DFT results

## NdOsSi3(001) in I4mm, tetragonal
r2SCAN meta-GGA results
surface energy: 1.55 J/m²

## Zn3Ta2O8 in C2/c
r2SCAN meta-GGA results
density: 7.16 g/cm³
energy above competing phases: -1 meV/atom
cohesive energy: 5.75 eV/atom

## Bi23MoAs8Te24 in Cm
r2SCAN+rVV10 results
formation energy: -0.12 eV per atom

## CaInI3 in Pnma, orthorhombic, hydrogen interstitial defect (H_i)
the study of a defect (r2SCAN, against HSE06's band edges) results
defect's formation energy in mid-gap, under the growth that favours it: 1.75 eV